First-principles data

Compound & Symmetry & Method & Result \\
\hline
monoclinic RhS$_{2}$Se$_{3}$Y$_{6}$ & #12 & DFT-r2SCAN & bulk modulus B$_{0}$ 80 GPa \\
orthorhombic Co$_{2}$ScZr$_{3}$ & #26 & DFT-r2SCAN & density of states at the Fermi level 0.93 per eV per atom \\